Simulation summary

crystal, symmetry, system, theory, result
InSb2O4Br, "P4/mmm, tetragonal", "neutral antimony-on-indium antisite defect, 32 atoms per supercell", TM, theoretical widest gap near the Fermi level 0.924 eV; theoretical gap between filled and empty levels 0.924 eV
Pd4In3Al, P4/mmm, -, DFT (PBEsol), lowest optical phonon at the zone centre (negative if imaginary) 53.02 cm⁻¹
LaScO2Se, "Cmcm, orthorhombic", -, r2SCAN meta-GGA, theoretical band gap 2.61 eV
NbPd9Ag2, "P4/mmm, tetragonal", "neutral silver-on-palladium antisite defect (site 2 of 4), 24 atoms per supercell", HSE06 hybrid DFT, density of states within about 0.4 eV of the Fermi level 0.450 states/eV per atom